When an O atom (bonded to 1 In, 1 Ga and 2 Zn at 1.86 to 2.24 Å) in amorphous InGaZnO4 cooled from the melt at 3 K/ps (pristine, quenched model 8) is calculated with r2SCAN with semicore states (remark: such values missed their lab check; a learned potential made the glass), the C_Q (e²qQ/h) of ¹⁷O is 2.76 MHz.